Within PBE+D3(BJ), Bi2Te2Se (R3m) (under uniaxial strain of -0.8% in the [1-100] direction) is found to have a conduction-band effective mass of 0.10 m_0.
Ti2CaSrO6 (I-42m) was studied in PBEsol (remark: doubtful), where its conduction-band effective mass equals 0.83 m_0.
h-BN (P63/mmc) (+1% biaxial strain in the (0001) plane) was studied in GFN1-xTB (tight binding), where its conduction-band effective mass equals 0.72 m_0.
Ge5Si (Imm2) (under biaxial strain of +1.5% in the (001) plane) was studied in mBJ (remark: doubtful), where its conduction-band effective mass equals 0.15 m_0.
cubic CsPbBr3 (Pm-3m) was studied in WC, where its conduction-band effective mass equals 0.19 m_0.
Within PBE, zirconium germanate (Cmmm) is found to have a conduction-band effective mass of 0.38 m_0.
Ti2PbBaO6 (P4/mmm) (keeping the BaPbZr2O6 lattice) was studied in PBE (remark: doubtful), where its conduction-band effective mass equals 0.77 m_0.
GeSi5N8 (I-4) was studied in GFN1-xTB (tight binding), where its conduction-band effective mass equals 0.93 m_0.
Within PBE, Sn2ScNaO6 (C2/m) is found to have a conduction-band effective mass of 0.38 m_0.
PbAs2S4 (Pnma) (under an applied pressure of 1.5 GPa) was studied in PBE, where its conduction-band effective mass equals 0.26 m_0.
CuNa2P (Cmcm) (under uniaxial strain of -1.2% in the [100] direction) was studied in BLYP+D3, where its conduction-band effective mass equals 0.26 m_0.
ZnMgSe2 (R3m) was studied in PBEsol, where its conduction-band effective mass equals 0.12 m_0.
ZnSnO3 (C2/m) was studied in PBE (remark: doubtful: the differences between the cells may be largely numerical noise or rounding), where its conduction-band effective mass equals 0.16 m_0.
Within GLLB-SC, lithium orthotitanate (Cmcm) (+1% [001] uniaxial strain, lateral dimensions fixed) (remark: doubtful: the k-points may have missed a band edge, or a crossing of bands) is found to have a conduction-band effective mass of 5.00 m_0.
Within PBE, Pb2ZrHfO6 (P4/mmm) (on the lattice of Pb2ZrTiO6) is found to have a conduction-band effective mass of 0.26 m_0.
Within LDA, ZnCd3S3Se (Pm) (under uniaxial strain of +2.25% in the [010] direction) is found to have a conduction-band effective mass of 0.12 m_0.
NbCuO3 (R-3c) (under uniaxial strain of -3% in the [11-20] direction) was studied in GLLB-SC, where its conduction-band effective mass equals 0.70 m_0.
CdZnSe2 (P3m1) was studied in PBEsol, where its conduction-band effective mass equals 0.07 m_0.
cubic perovskite LN was studied in r²SCAN (remark: doubtful), where its conduction-band effective mass equals 0.42 m_0.
rock-salt cesium fluoride was studied in r²SCAN, where its conduction-band effective mass equals 0.42 m_0.
ZnCd3MgTe5 (Cm) (under biaxial strain of -2% in the (001) plane) was studied in PBEsol, where its conduction-band effective mass equals 0.09 m_0.
Within PBE, TiPbNa2O4 (I-4m2) (remark: doubtful) is found to have a conduction-band effective mass of 0.99 m_0.
Within PBEsol, In3GaO6 (R32) (+1.5% biaxial strain in the (10-10) plane) is found to have a conduction-band effective mass of 0.15 m_0.
Within GLLB-SC, cubic lead zirconium oxide (Pm-3m) is found to have a conduction-band effective mass of 0.34 m_0.